{"formula": "polar orthorhombic (Pca21) HfO2 with Ca on 3.12% of the cation sites and compensating vacancies on 1.56% of the O sites", "case": "clamped to the polar phase's (111) plane at +1% biaxial strain, in its own lowest orientation, one quasi-random Hf31CaO63 cell", "xc": "r2SCAN+rVV10", "effective coordination number of Ca": 5.9, "mean bond distance of Ca to its bonded neighbours [Å]": 2.303, "effective coordination number of Hf": 6.6, "mean bond distance of Hf to its bonded neighbours [Å]": 2.134, "effective coordination number of O": 3.4, "mean bond distance of O to its bonded neighbours [Å]": 2.136}
{"formula": "Ca:ZrO2 in the antipolar Pbca phase, 3.12 cation% Ca, with compensating V_O on 1.56% of O sites", "case": "clamped to the polar phase's (111) plane at -1% biaxial strain, in its own lowest orientation, one quasi-random Zr31CaO63 cell", "xc": "r2SCAN+rVV10", "effective coordination number of Ca": 5.9, "mean bond distance of Ca to its bonded neighbours [Å]": 2.297, "effective coordination number of Zr": 6.7, "mean bond distance of Zr to its bonded neighbours [Å]": 2.141, "effective coordination number of O": 3.4, "mean bond distance of O to its bonded neighbours [Å]": 2.142}
{"formula": "Ca-doped polar orthorhombic Hf0.5Zr0.5O2 (Pca2₁) with Ca on 3.12% of cation sites and charge-compensating vacancies on 1.56% of O sites", "case": "(001) film at +2% biaxial strain, one quasi-random Zr16Hf15CaO63 cell", "xc": "r2SCAN+rVV10", "effective coordination number of Ca": 5.9, "mean bond distance of Ca to its bonded neighbours [Å]": 2.321, "effective coordination number of Hf": 6.5, "mean bond distance of Hf to its bonded neighbours [Å]": 2.139, "effective coordination number of Zr": 6.5, "mean bond distance of Zr to its bonded neighbours [Å]": 2.154}